| Crystal | Functional | Remark | Result |
|---|---|---|---|
| BaO (100)/InVO4 (011) | r2SCAN+rVV10 | - | work of separation 0.592 J/m²; shortest distance across 2.67 Å; interface dipole -1.88 eV |
| GaSb0.8125As0.1875/AlAs grown on In0.375Al0.625As(110) | HSE06 + spin-orbit coupling | - | electron barrier from the first layer into the second 0.0615 eV; hole barrier from the first layer into the second 1.29 eV; calculated first layer's gap 0.509 eV; calculated second layer's gap 1.86 eV |
| Fm-3m Cu(100) on R-3m BaSiF6(10-10) | r2SCAN+rVV10 with HSE06 band edges | this method failed a lab check: a barrier's change between two metals on one substrate | electron barrier 4.01 eV; hole barrier 6.30 eV |
| SrO (100)/B (01-12), lattice match 2 | r2SCAN+rVV10 | - | work of separation 1.84 J/m²; shortest distance across 1.47 Å |
| monolayer MoSSe (S side down) supported on TiN (100) | r2SCAN+rVV10 | - | unrelaxed work of separation 0.789 J/m²; spacing 2.89 Å; work function of the contact 2.87 eV; change of vacuum level on adding the sheet 0.975 eV |
| W(110) on La2SiO5(−101) (X1 oxyorthosilicate structure) | r2SCAN+rVV10 with HSE06 band edges | - | electron barrier 2.40 eV |
| Fd-3m Ge(110) on Cm ScAl3N4(010) [wurtzite (11-20)] | r2SCAN+rVV10 with HSE06 band edges | - | valence offset (film less substrate) 2.94 eV; conduction offset (film less substrate) -1.43 eV |
| PbTi0.25Sn0.75O3/CaSnO3 grown on PbTi0.25Sn0.75O3(001) | a dielectric-dependent hybrid + spin-orbit coupling | - | hole barrier from the first layer into the second 1.24 eV; calculated first layer's gap 3.45 eV; calculated second layer's gap 4.61 eV |